Crystal; Symmetry; Theory; Cell volume per atom [A^3/atom]
TiMoCo2Si2; P2_1/m; GGA-PBE; 12.8